First-principles data

Within r²SCAN, the (110) face of yttrium platinum telluride (Y5PtTe4) [I4/mmm] (11.9 Å film) is found to have a nearest-neighbor distance averaged over all atoms of 2.906 Å, a slab thickness between the outermost nuclei of 9.769 Å and a separation of the closest pair of atoms of 2.646 Å.

The (110) surface of CrGeO4 [I41md] (6.6 Å film) was studied in r²SCAN, where its nearest-neighbor distance averaged over all atoms equals 1.820 Å, its slab thickness between the outermost nuclei equals 6.280 Å and its separation of the closest pair of atoms equals 1.770 Å.

Within r²SCAN, the (10-10) face of TaV2 intermetallic [P63/mmc] (4.4 Å film) is found to have a nearest-neighbor distance averaged over all atoms of 2.538 Å, a slab thickness between the outermost nuclei of 2.863 Å and a separation of the closest pair of atoms of 2.391 Å.

The (100) face of Ta6CrRu intermetallic [I4/mmm] (6.7 Å film) was studied in r²SCAN, where its nearest-neighbor distance averaged over all atoms equals 2.687 Å, its slab thickness between the outermost nuclei equals 4.512 Å and its separation of the closest pair of atoms equals 2.595 Å.

Within GGA-PBEsol, a (101)-cut slab of Mg4GaSn intermetallic (about 11 Å thick ({111} on the underlying cubic axes), with Li for the outermost Mg) is found to have a nearest-neighbor distance averaged over all atoms of 2.789 Å, a thickness excluding van der Waals radii of 9.202 Å and a first-neighbor distance from a substitutional site to the film's host atoms of 2.777 Å.

Within HSE06, the Cs2TeCl4Br2 (100) surface [I4/mmm] (3.8 Å film) is found to have a nearest-neighbor distance averaged over all atoms of 2.802 Å, a slab thickness between the outermost nuclei of 3.526 Å and a separation of the closest pair of atoms of 2.552 Å.

the strontium zinc oxide (100) surface [Pnma] (5.8 Å film) was studied in HSE06, where its nearest-neighbor distance averaged over all atoms equals 2.002 Å, its slab thickness between the outermost nuclei equals 6.352 Å and its separation of the closest pair of atoms equals 1.796 Å.

Within GGA-PBEsol, a (010)-cut slab of MnFe3Co intermetallic (about 8 Å thick (on the ordered crystal's own axes), with Pd for the outermost Mn) is found to have a nearest-neighbor distance averaged over all atoms of 2.375 Å, a thickness excluding van der Waals radii of 6.351 Å and a first-neighbor distance from a substitutional site to the film's host atoms of 2.508 Å.

The (101) face of Ba5CaMg4 intermetallic [P4/mmm] (12.6 Å film) was studied in r²SCAN, where its nearest-neighbor distance averaged over all atoms equals 3.722 Å, its slab thickness between the outermost nuclei equals 12.12 Å and its separation of the closest pair of atoms equals 3.317 Å.

Within r²SCAN, the (10-10) face of V6Au intermetallic [R-3] (16.1 Å film) is found to have a nearest-neighbor distance averaged over all atoms of 2.468 Å, a slab thickness between the outermost nuclei of 15.19 Å and a separation of the closest pair of atoms of 2.367 Å.

Within r²SCAN, the (010) face of iridium palladium silicide (IrPdSi2) [Pmc21] (18.2 Å film) is found to have a nearest-neighbor distance averaged over all atoms of 2.404 Å, a slab thickness between the outermost nuclei of 17.17 Å and a separation of the closest pair of atoms of 2.372 Å.

Within r²SCAN, the (110) face of zirconium cobalt silicide (Zr2Co3Si4) [Cmce] (7.2 Å film) is found to have a nearest-neighbor distance averaged over all atoms of 2.355 Å, a slab thickness between the outermost nuclei of 6.419 Å and a separation of the closest pair of atoms of 2.235 Å.